DFT results

Q: What does DFT (r2SCAN) give for In₂Ti₂O₇ [C2/m, no. 12]?
A: The rms displacement at 298 K (In, a) is 0.070 Å, the rms displacement at 298 K (In, b) is 0.075 Å, the rms displacement at 298 K (In, c) is 0.081 Å, the rms displacement at 298 K (Ti, a) is 0.071 Å, the rms displacement at 298 K (Ti, b) is 0.080 Å and the rms displacement at 298 K (Ti, c) is 0.070 Å.

Q: What does HSE06 with spin–orbit coupling give for Sc₂S₃ [C2/c, no. 15]?
A: The undoped Seebeck coefficient (best conducting, 900 K) is -353 μV/K, the undoped Seebeck coefficient (second, 900 K) is -596 μV/K and the undoped Seebeck coefficient (third, 900 K) is -280 μV/K.

Task: estimate the DFT (r2SCAN) result for CoGaGe [P4/nmm, no. 129].
Answer: rms displacement along one axis at 0 K (Co) 0.041 Å, rms displacement along one axis at 0 K (Ga) 0.041 Å and rms displacement along one axis at 0 K (Ge) 0.038 Å

Q: What does r²SCAN+rVV10 give for Al₂Se₂S [C2/m, no. 12]?
A: The vibrational free energy (50 K) is 41 meV/atom, the vibrational free energy (100 K) is 38 meV/atom, the vibrational free energy (200 K) is 23 meV/atom, the vibrational free energy (298 K) is -3 meV/atom, the vibrational free energy (600 K) is -121 meV/atom and the vibrational free energy (1000 K) is -336 meV/atom.